First-principles data

formula, system, method, remark, result
amorphous In-Ga mixed oxide with a molar In-to-Ga ratio of 1:5, "Ga atom (bonded to 5 O; 3.79 Å from the defect) at interstitial H (charge -1; as a hydroxyl; nearest metals Ga at 2.6 Å, Ga at 2.6 Å, Ga at 2.8 Å, Ga at 2.8 Å and In at 3.0 Å)", HSE06 on r²SCAN geometries, "such values missed their lab check; a learned potential made the glass; the structure isn't a minimum in HSE06; metals trap two of the electrons, and in HSE06 such forms are almost never as stable as charge +1; includes a lasting rearrangement of the glass", ⁷¹Ga NMR quadrupolar coupling parameter C_Q 27.2 MHz
amorphous indium gallium zinc oxide with an atomic ratio of In:Ga:Zn = 1:4:1, "Ga atom (bonded to 5 O; 3.66 Å from the defect) at interstitial H (charge +1; as a hydroxyl; nearest metals Ga at 2.4 Å, Ga at 2.4 Å, Ga at 2.8 Å, Zn at 3.0 Å and Ga at 3.1 Å)", r2SCAN, such values missed their lab check; a learned potential made the glass, ⁷¹Ga NMR quadrupolar coupling parameter C_Q 19.1 MHz; ηQ 0.15
amorphous Ga-Zn mixed oxide with a molar Ga-to-Zn ratio of 5:1, "Ga atom (bonded to 4 O at 1.81 to 1.86 Å) (the lower in coupling of 2 such), pristine structure from quench run 6", r²SCAN with semicore states, such values missed their lab check; a learned potential made the glass, ⁷¹Ga NMR quadrupolar coupling parameter C_Q -15.3 MHz
amorphous Ga2O3 (a-Ga2O3), "Ga atom (bonded to 4 O; 2.46 Å from the defect) at an O vacancy holding two H (charge +2; as one H on metal and a hydroxyl; the missing O was bonded to 3 Ga; nearest metals Ga at 1.9 Å, Ga at 2.3 Å, Ga at 2.5 Å, Ga at 2.7 Å and Ga at 2.9 Å)", HSE06 on r²SCAN geometries, such values missed their lab check; a learned potential made the glass, ⁷¹Ga NMR quadrupolar coupling parameter C_Q 26.5 MHz
amorphous In-Ga oxide (In:Ga = 1:2), "Ga atom (bonded to 4 O; 3.10 Å from the defect) at an O vacancy (charge +2; the missing O was bonded to 3 Ga; nearest metals Ga at 1.9 Å, Ga at 2.1 Å, Ga at 2.4 Å, Ga at 3.1 Å and In at 3.3 Å)", r2SCAN, such values missed their lab check; a learned potential made the glass, ⁷¹Ga NMR quadrupolar coupling parameter C_Q 11.1 MHz; ηQ 0.54
amorphous Ga-Zn mixed oxide with a molar Ga-to-Zn ratio of 2:1, "Ga atom (bonded to 4 O; 3.70 Å from the defect) at an O vacancy holding one H (charge -1; as H on metal; the missing O was bonded to 3 Ga; nearest metals Ga at 1.5 Å, Ga at 1.7 Å, Ga at 2.1 Å, Zn at 3.6 Å and Ga at 3.6 Å)", HSE06 on r²SCAN geometries, such values missed their lab check; a learned potential made the glass; metals trap two of the electrons, ⁷¹Ga NMR quadrupolar coupling parameter C_Q -23.4 MHz
amorphous Ga-Zn mixed oxide with a molar Ga-to-Zn ratio of 1:2, "Ga atom (bonded to 4 O; 3.98 Å from the defect) at an O vacancy (charge +2; the missing O was bonded to 1 Ga and 2 Zn; nearest metals Zn at 1.7 Å, Ga at 2.6 Å, Zn at 3.1 Å, Zn at 3.2 Å and Ga at 3.3 Å)", LAK on r²SCAN geometries, such values missed their lab check; a learned potential made the glass, ⁷¹Ga NMR quadrupolar coupling parameter C_Q 13.6 MHz
amorphous indium gallium zinc oxide with an atomic ratio of In:Ga:Zn = 2:3:1, "Ga atom (bonded to 4 O; to 5 O without the defect; 3.49 Å from the defect) at an O vacancy (charge +2; the missing O was bonded to 2 In and 2 Ga; nearest metals Ga at 2.1 Å, In at 2.3 Å, Ga at 2.4 Å, In at 2.7 Å and Ga at 3.3 Å)", r2SCAN, such values missed their lab check; a learned potential made the glass, ⁷¹Ga NMR quadrupolar coupling parameter C_Q -11.9 MHz; ηQ 0.62
amorphous Ga-Zn mixed oxide with a molar Ga-to-Zn ratio of 1:1, "Ga atom (bonded to 4 O; 3.27 Å from the defect) at interstitial H (charge +1; as a hydroxyl; nearest metals Zn at 2.4 Å, Zn at 2.4 Å, Zn at 2.4 Å, Zn at 2.7 Å and Ga at 2.7 Å)", r2SCAN, such values missed their lab check; a learned potential made the glass, ⁷¹Ga NMR quadrupolar coupling parameter C_Q 15.3 MHz; ηQ 0.17
amorphous In-Ga mixed oxide with a molar In-to-Ga ratio of 2:1, "Ga atom (bonded to 4 O; 2.51 Å from the defect) at interstitial H (charge -1; as H on metal; nearest metals Ga at 1.8 Å, In at 1.9 Å, Ga at 2.5 Å, Ga at 2.9 Å and Ga at 3.1 Å)", HSE06 on r²SCAN geometries, such values missed their lab check; a learned potential made the glass; usually not the lowest form at this charge, ⁷¹Ga NMR quadrupolar coupling parameter C_Q -10.9 MHz